Computed values

the aqueous equilibrium [TiO(HPO4)(H2O)4] ⇌ [Ti(HPO4)(OH)3(H2O)2]⁻ + H⁺, ligand, in any protonation state: phosphate by LC-ωPBE-D3(BJ)/SMD//B3LYP-D4 with no outer waters and a literature proton hydration energy (remark: the same calculation in ωB97M-V/SMD missed its lab check; the method's mean absolute error on like measurements is 4.1 log units) => pKa at 25 °C 2.4